crystal	case	functional	remark	quadrupole coupling C_Q of ¹¹⁵In [MHz]	field-gradient asymmetry η
amorphous InGaZnO4	In atom (neighbours O at 2.08, 2.22, 2.23 and 2.36 Å; H at 1.72 Å; nearest metal Zn at 2.93 Å; 1.72 Å from the defect) at an O vacancy holding two H (charge 0; as two H on metals; the missing O was bonded to 1 In and 2 Ga; nearest metals Ga at 2.0 Å, Ga at 2.0 Å, In at 2.4 Å, Zn at 2.9 Å and Zn at 3.0 Å)	DFT-r2SCAN	such values missed their lab check, which had only other elements; a learned potential made the glass	-430	0.28